DFT results

| compound | case | theory | remark | result |
|---|---|---|---|---|
| adsorbate-free (010) face of NiSi (Miller indices referred to the Pnma cell with b shortest) | reaction HfCp(NMe2)3 → C11H22HfN3* + H* (by C-H scission; HfCp(NMe2)3 = (cyclopentadienyl)tris(dimethylamido)hafnium), 1.13 nm² periodic slab model | r2SCAN+rVV10 | crowded by its periodic images; the slab has a lower form | Bader charge of the reacting Ni atom at the transition state -0.28 e; Bader charge of the reacting Si atom at the transition state 0.86 e; Bader charge of the reacting C atom at the transition state 0.13 e; Bader charge of the reacting H atom at the transition state -0.05 e |
| amorphous SiO2 with 4.1 OH per nm², carrying the product of O-H* + CoCp2 → O-Co(C5H5)* + CpH | reaction Co(C5H5)* + H2 → CoH(C5H5)* + H* (with that H on an atom that held the fragment), 1.45 nm² cell, gas at 10 Pa | transition-state theory on HSE06-D3(BJ)//r2SCAN+rVV10 | not checked against measurements; a spin crossing wasn't calculated; an unconfirmed saddle; one patch of a glass that a learned potential made; the precursor's own reaction is doubtful; the slab has a lower form; with estimated vibrations | log10[k(250 °C)/s⁻¹] for the adsorbed precursor state reacting 2.8 |